DFT results

Pb4GeS2Se3 (R-3m) by r2SCAN+SOC -> formation energy from the elements -0.5 eV/atom
KLaI4 (P4/mmm) by BEEF-vdW -> formation energy from the elements -1.7 eV/atom
TaTi5Co2 (P-4m2) by PBEsol -> formation energy from the elements -0.2 eV/atom
BaBi2Sc2O7 (R32) by r²SCAN -> formation energy from the elements -2.5 eV/atom
UCo2Ni2In (P-4m2) by LDA (remark: doubtful: it includes the strain energy of another functional's geometry) -> formation energy from the elements -0.2 eV/atom
BaTa4C6 (P4/mmm) by SevenNet-0 (machine-learned potential) -> formation energy from the elements 0.4 eV/atom
C10H10I2N2Pd (C2/m) by r2SCAN+rVV10 -> formation energy from the elements -0.1 eV/atom
Cd3ZnS2Te2 (Pmm2) by WC (remark: doubtful: it includes the strain energy of another functional's geometry) -> formation energy from the elements -0.5 eV/atom
Ba4PtPd (C2/m) by r²SCAN -> formation energy from the elements -0.6 eV/atom
Al3Se2S (P3m1) by rev-vdW-DF2 -> formation energy from the elements -0.8 eV/atom
RuGe2 (P4/mmm) by MACE-MPA-0 (machine-learned potential) -> formation energy from the elements -0.2 eV/atom
Mg2Zn2SSe2Te (Amm2) by LDA (remark: doubtful: it includes the strain energy of another functional's geometry) -> formation energy from the elements -0.9 eV/atom
Mg2SiS4 (P-3m1) by LDA -> formation energy from the elements -1.2 eV/atom
HfCuSn (Pnma) by SevenNet-0 (machine-learned potential) -> formation energy from the elements -0.3 eV/atom
SrCoS2 (P4/nmm) by PBEsol -> formation energy from the elements -1.2 eV/atom
Li2ReS3 (R-3c) by N12 -> formation energy from the elements -0.6 eV/atom
Ga6P2AsSb3 (P3m1) by PBEsol -> formation energy from the elements -0.2 eV/atom
V2Se5 (Pmmn) by HSE06+D3(BJ) -> formation energy from the elements -0.3 eV/atom
RuFe3Cd4 (P4/mmm) by PBEsol -> formation energy from the elements 0.4 eV/atom
ZrHfSnTe6 (P3m1) by LDA -> formation energy from the elements -0.6 eV/atom
Ag3Ga2BiSe6 (C2/m) by r²SCAN -> formation energy from the elements -0.3 eV/atom
CaTiSeO6 (P-31m) by LAK (remark: doubtful: it includes the strain energy of another functional's geometry) -> formation energy from the elements -2.0 eV/atom
Ta2B (I4/mcm) by vdW-DF3-opt2 (remark: doubtful: it includes the strain energy of another functional's geometry) -> formation energy from the elements -0.5 eV/atom
Pt4P2O9 (Pnma) by TM (remark: doubtful: it includes the strain energy of another functional's geometry) -> formation energy from the elements -0.9 eV/atom
Nb2Pd2GeSi (Pmc21) by PET-OMat-S (machine-learned potential) -> formation energy from the elements -0.6 eV/atom
Fe3Co4Sn2 (P-3m1) by SevenNet-l3i5 (machine-learned potential) -> formation energy from the elements 0.0 eV/atom
InAl2N2Sb (P3m1) by RPA@r2SCAN -> formation energy from the elements -0.2 eV/atom
GdNi2Al5 (Immm) by PBEsol -> formation energy from the elements -0.6 eV/atom
MoRu3Co2 (P-6m2) by PBEsol -> formation energy from the elements 0.1 eV/atom
SnTe2 (P63mc) by vdW-DF3-opt2 -> formation energy from the elements -0.1 eV/atom
SrMg2Pd (Cmcm) by PET-OMat-S (machine-learned potential) -> formation energy from the elements -0.5 eV/atom
Hf4Co2NiIr (Pmm2) by PET-OMat-S (machine-learned potential) -> formation energy from the elements -0.6 eV/atom